Calculated properties

Task: estimate the r2SCAN result for Te_As (site 1 of 4) in GaAl₄NAs₄ (space group Cm) (1 out of 20).
Answer: substitution energy 1.03 eV